First-principles data

In5Al3Pd2Ce (No. 8) ((100) plane strained biaxially by -1.5%) was studied in PET-OMat-S (machine-learned potential), where its ΔE vs. the undeformed cell equals 3.004 meV atom⁻¹ and its half-trace of the in-plane stress tensor (compression negative) equals -1.490 GPa. Within MACE-MPA-0 (machine-learned potential), MnFe5GeGa (No. 38) (uniaxial strain ε = +1.5% along [010]) is found to have a ΔE vs. the undeformed cell of 1.368 meV atom⁻¹ and a uniaxial stress σ (positive in tension) of 2.314 GPa. Within PET-MAD-S 1.6 (machine-learned potential), Zn3Cd3S2Se4 (No. 6) ((001) plane strained biaxially by +1.6%) is found to have a ΔE vs. the undeformed cell of 3.874 meV atom⁻¹ and a half-trace of the in-plane stress tensor (compression negative) of 1.565 GPa. NiLa4O8 (No. 65) (uniaxial strain ε = +0.5% along [001]) was studied in r²SCAN, where its ΔE vs. the undeformed cell equals 0.123 meV atom⁻¹ and its uniaxial stress σ (positive in tension) equals 0.683 GPa. Within MACE-MPA-0 (machine-learned potential), CoZrGe (No. 62) ((001) plane strained biaxially by +0.5%) is found to have a ΔE vs. the undeformed cell of 0.567 meV atom⁻¹ and a half-trace of the in-plane stress tensor (compression negative) of 1.137 GPa. Within r2SCAN+rVV10, GeSb4Se7 (P-3m1) (+1% uniaxial strain along [1-100]) is found to have a ΔE vs. the undeformed cell of 0.607 meV atom⁻¹ and a uniaxial stress σ (positive in tension) of 0.756 GPa. Within GFN1-xTB (tight binding), CdPb3Se2Te2 (No. 166) (biaxially strained by +1.5% in the (11-20) plane, cell otherwise fixed) is found to have a ΔE vs. the undeformed cell of 5.914 meV atom⁻¹ and a half-trace of the in-plane stress tensor (compression negative) of 2.159 GPa. Within PET-OMat-S (machine-learned potential), GdGa2 (P6/mmm) (+3% uniaxial strain along [1-100], other dimensions held) is found to have a ΔE vs. the undeformed cell of 8.989 meV atom⁻¹ and a uniaxial stress σ (positive in tension) of 4.163 GPa. Within PET-OMAD-S (machine-learned potential), Zr2GeC MAX phase (No. 194) ((0001) plane strained biaxially by +0.75%) is found to have a ΔE vs. the undeformed cell of 1.515 meV atom⁻¹ and a half-trace of the in-plane stress tensor (compression negative) of 1.990 GPa. Ag2HgSiSe3Te (Cm) (-1.5% biaxial strain in the (010) plane) was studied in PBEsol, where its ΔE vs. the undeformed cell equals 2.686 meV atom⁻¹ and its half-trace of the in-plane stress tensor (compression negative) equals -1.068 GPa. Xe (No. 229) ([001], [110] shear strain component = +2.4%) was studied in LDA, where its ΔE vs. the undeformed cell equals 0.552 meV atom⁻¹ and its shearing stress (τ) equals 0.148 GPa. Within MACE-MPA-0 (machine-learned potential), CuLa4O7 (No. 12) (uniaxial strain ε = +0.8% along [100]) is found to have a ΔE vs. the undeformed cell of 0.369 meV atom⁻¹ and a uniaxial stress σ (positive in tension) of 0.953 GPa.